a learned potential predicts that rhombohedral CaBe4CN2 (R-3m, no. 166) has a height above the crystal of the lowest other structure that a search finds, as a learned potential, and not DFT, relaxes both of -32 meV per atom.